{"compound": "HCOOH* decomposition to CHOH* + O* over Ir(111) in the presence of coadsorbed ethylcyclopentadienyl (EtCp) at 1.2 nm⁻²", "system": "supercell area of 1.61 nm²", "method": "rev-vdW-DF2", "O-C distance in the transition state (breaking bond) [Å]": 2.06, "magnitude of the transition state's imaginary frequency (rigid slab) [cm-1]": 322, "net Bader charge on the adsorbate in the transition state [e]": -0.64, "zero-point correction to the forward barrier [eV]": -0.03}
{"compound": "polar orthorhombic ZrO2 (space group 29) with cation-site Ho at 6.25% and compensating O vacancies on 1.56% of the O sublattice", "system": "stress-free, one Zr30Ho2O63 SQS, homogeneous ferroelectric reversal along the tetragonal-mediated path", "method": "DFT (r2SCAN)", "remark": "the same calculation in r2SCAN+rVV10 missed its lab check; real films switch at far lower fields", "intrinsic coercive field from the path's steepest slope (forward) [MV/cm]": 7.7, "intrinsic coercive field from the path's steepest slope (backward) [MV/cm]": 5.8}
{"compound": "amorphous mixed oxide of indium, gallium and zinc in the atomic proportions 2:1:3", "system": "O atom (bonded to 1 In, 1 Ga and 1 Zn; 2.69 Å from the defect) at an O vacancy (charge +2; the missing O was bonded to 3 In and 1 Zn; nearest metals In at 2.3 Å, In at 2.3 Å, In at 2.4 Å, Zn at 2.8 Å and Zn at 3.3 Å)", "method": "HSE06 on r²SCAN geometries", "remark": "such values missed their lab check; a learned potential made the glass", "quadrupole coupling C_Q of ¹⁷O [MHz]": 5.60}
{"compound": "diamond cubic Si", "space_group": "Fd-3m", "system": "In on Si's site next to interstitial Ni, charge 0, spin 1/2, about Cs symmetry, nucleus: Si with 1 Ni at 2.27 Å and 4 Si at 2.34 to 2.45 Å, 2.27 Å from the atom with the most spin", "method": "hybrid DFT (HSE06)", "remark": "the isotropic part lacks core polarization", "principal ²⁹Si hyperfine value (smallest in size) [MHz]": -0.01, "principal ²⁹Si hyperfine value (middle in size) [MHz]": 0.28, "principal ²⁹Si hyperfine value (largest in size) [MHz]": -29.6}
{"compound": "amorphous mixed oxide of indium, gallium and zinc in the atomic proportions 1:4:1", "system": "Zn atom (neighbours O at 1.91, 1.96 and 2.04 Å; H at 1.72 Å; nearest metal Zn at 2.76 Å; 1.72 Å from the defect) at an O vacancy holding two H (charge 0; as two H on metals; the missing O was bonded to 1 In, 1 Ga and 2 Zn; nearest metals Zn at 1.9 Å, Zn at 2.0 Å, In at 2.2 Å, Ga at 2.3 Å and Ga at 3.6 Å)", "method": "r²SCAN ΔSCF", "remark": "not checked against measurements; a learned potential made the glass; includes a lasting rearrangement of the glass", "core-level Zn 2p binding-energy shift (relative to its element's mean in the defect-free film) [eV]": 0.55}
{"compound": "an O vacancy with added H near the interface of HfO2/SiO2 on Si(001) (model 2)", "system": "0.8 Å into the amorphous SiO2 from interface 1, the upper (001) face of Si against SiO2", "method": "DFT (r2SCAN)", "remark": "one site in one model; the passivant doesn't stay bonded at the defect; its depth differs with its charge; not checked against measurements", "binding energy (positive if bound) relative to interstitial H 2.7 Å into the amorphous SiO2 (Fermi level at mid-gap of Si) [eV]": -0.95, "binding energy (positive if bound) relative to interstitial H 2.7 Å into the amorphous SiO2 (Fermi level at the CBM of Si) [eV]": -0.95}
{"compound": "W", "space_group": "Im-3m, No. 229", "system": "randomly distributed Sb_W substitutional defects, N_defects/N_sites = 12.0/100", "method": "DFT-PBEsol", "shortest distance from Sb to the nearest Sb [Å]": 2.87, "shortest distance from Sb to the nearest W [Å]": 2.67, "shortest distance from W to the nearest W [Å]": 2.58}
{"compound": "Hf0.5Zr0.5O2 on Si(001) with an interfacial SiO2 layer", "system": "O atom (bonded to 2 Si at 1.60 to 1.62 Å with an angle of 131°; 5.0 Å from the defect's centre; 2.5 Å into the amorphous SiO2 from the SiO2/Hf0.5Zr0.5O2 interface nearest the channel's lower face) at an O vacancy (charge +2; 0.9 Å into the amorphous Hf0.5Zr0.5O2 from the SiO2/Hf0.5Zr0.5O2 interface nearest the channel's lower face) in a stack", "method": "HSE06 ΔSCF", "remark": "atoms' shifts narrowly missed their lab check; one small model of the interface; includes a wider rearrangement of the stack; atoms move off their sites", "core-level O 1s binding-energy shift (relative to the mean line inside the amorphous SiO2 on the channel's upper face without the defect) [eV]": 0.04}
{"compound": "gas-phase protolysis MoH2Cp2 + (CH3)2NNH2 → MoH(CH3N(CH3)NH)Cp2 + H2", "method": "transition-state theory with Eckart tunneling on PW6B95-D3(BJ)//ωB97X-D3(BJ)", "remark": "the same calculation in ωB97M-V missed its lab check on rates", "log10 of the rate constant in cm³ molecule⁻¹ s⁻¹ (100 °C, high-pressure limit)": -51.5, "log10 of the rate constant in cm³ molecule⁻¹ s⁻¹ (200 °C, high-pressure limit)": -43.9, "log10 of the rate constant in cm³ molecule⁻¹ s⁻¹ (300 °C, high-pressure limit)": -38.9, "log10 of the rate constant in cm³ molecule⁻¹ s⁻¹ (400 °C, high-pressure limit)": -35.4}
{"compound": "Si2H6* → SiH3SiH2* + H* on the Si-terminated CoSi2(111) surface with 1.8 PF3/nm² preadsorbed", "system": "supercell area of 1.12 nm²", "method": "harmonic transition-state theory on rev-vdW-DF2", "remark": "this method missed its lab check on clean surfaces' barriers; the barrier may be far too high, as the top wasn't joined to the reactant; any barrier to entering the layer is left out; no saddle, as the path falls straight to the products", "log10 of the reaction probability per collision from the gas (300 °C, if the layer doesn't block it)": -2.4}
{"compound": "amorphous In-Ga-O with In:Ga = 1:5", "system": "Ga atom (bonded to 5 O at 1.88 to 1.95 Å), pristine, quenched model 8", "method": "DFT (r2SCAN)", "remark": "such values missed their lab check; a learned potential made the glass", "quadrupole coupling C_Q of ⁷¹Ga [MHz]": 18.2, "field-gradient asymmetry η": 0.13}
{"compound": "bixbyite In2O3", "space_group": "Ia-3", "system": "N on O's site next to Ti on In's site, charge 0, C1 symmetry, local vibrational mode: the highest of 3, mainly a stretch of Ti-N", "method": "RPBE at r²SCAN's lattice", "remark": "its lab check passed, but had no case like this; the structure may be metastable in r2SCAN", "harmonic wavenumber [cm-1]": 762}
{"compound": "monoclinic HfO2", "system": "Hf-site In adjacent to Hf-site Lu, overall spin moment 0 μB when the defect charge is 0, 1 μB when it is -1", "method": "hybrid DFT (HSE06)", "remark": "one charge is never the lowest (negative U)", "mass-weighted displacement ΔQ between the charge states (0/-1) [amu^½ Å]": 6.33, "largest displacement of an atom between the charge states (0/-1) [Å]": 0.98}
{"compound": "amorphous In-Zn-O with In:Zn = 2:1", "system": "O atom (bonded to 3 In and 1 Zn at 1.94 to 2.20 Å), pristine, quenched model 6", "method": "HSE06 on r²SCAN geometries", "remark": "such values missed their lab check; a learned potential made the glass", "quadrupole coupling C_Q of ¹⁷O [MHz]": 2.41}
{"compound": "ordered AlSb0.75As0.25", "space_group": "P-43m, No. 215", "system": "Sb-site Sn, alloy with an ordered atomic arrangement", "method": "G₀W₀@r²SCAN + r²SCAN+rVV10 relaxation energies", "remark": "spin-orbit coupling matters here, and is left out; not converged with the cell's size; not checked against measurements", "transition level above valence band (0/-1) [eV]": 0.47}
{"compound": "clean copper (111) surface", "system": "reaction N2H4 → NHNH2* + H* (dissociative adsorption), 0.88 nm² supercell", "method": "r²SCAN+rVV10", "Bader charge of the reacting Cu atom at the transition state [e]": 0.24, "Bader charge of the reacting N atom at the transition state [e]": -0.69, "Bader charge of the reacting H atom at the transition state [e]": -0.06}